Simulation summary

[r²SCAN] Cu3NbSSe3 in R3m: modulus of rigidity = 25.8 GPa, tensile modulus = 63.6 GPa, Poisson's ratio σ = 0.23, density = 5.17 g/cm^3, bulk modulus = 39.8 GPa, universal anisotropy = 0.35
[r2SCAN+U] CaCoO5Te in C2/c: mean combined spin moment of each Co atom and the polarization it induces = 3 μ_B
[r2SCAN+rVV10] BaIrRhSb2 in I-4m2: mean atoms-in-molecules (AIM) charge on Ba = 1.24 e, mean atoms-in-molecules (AIM) charge on Rh = -0.43 e, mean atoms-in-molecules (AIM) charge on Ir = -0.81 e, mean atoms-in-molecules (AIM) charge on Sb = 0.00 e
[r2SCAN + spin-orbit coupling] CdS2O6F2 in P-3: SOC-corrected r2SCAN band gap = 5.29 eV